compound, space group, functional, result
Sn2Pd6Se, "P-62m, #189", DFT (r2SCAN), nearest neighbours (Pd–Se) 2.62 Å; nearest neighbours (Pd–Sn) 2.65 Å
AuPd2Ca8, "Cm, #8", DFT (r2SCAN), nearest neighbours (Ca–Pd) 2.91 Å; nearest neighbours (Ca–Au) 3.07 Å
BiSn4Sb, "Pmmm, #47", r2SCAN+rVV10, nearest neighbours (Bi–Bi) 3.08 Å; nearest neighbours (Sb–Sb) 3.08 Å; nearest neighbours (Sn–Sn) 3.08 Å
PuCu2Ag3O6, "C2/m, #12", r2SCAN+U, nearest neighbours (Cu–O) 1.97 Å; nearest neighbours (Ag–O) 2.04 Å; nearest neighbours (Pu–O) 2.10 Å